A Si atom (in C2H7O2Si; bonded to O and 2 C, and to O of the surface) of the adsorbed product of the step O-SiMe2(NMe2)* + H2O2 → O-SiMe2(OOH)* + HNMe2 (earlier: SiMe2(NMe2)2 binds at O-H and loses NMe2 as HNMe2) on OH-terminated α-cristobalite SiO2(101) bearing 4.9 single Si–OH groups per square nanometer (adsorbed at a surface density of 0.61 × 10¹⁴ per cm²) was studied in PBEsol ΔSCF on r²SCAN+rVV10 geometries (remark: not checked against measurements; the product may have lower forms), where its Si 2p3/2 BE shift vs. Si bonded to 2 N and 2 C in Me2Si(NMe2)2(g) equals 1.25 eV.